Q: What does PW6B95-D3(BJ)//ωB97X-D3(BJ) give for the gas-phase ligand exchange SiBr4 + AlCl3 → SiBr3Cl + AlBrCl2 (remark: not checked against measurements)?
A: The enthalpy change of the reaction at 298 K is -3.9 kJ mol⁻¹.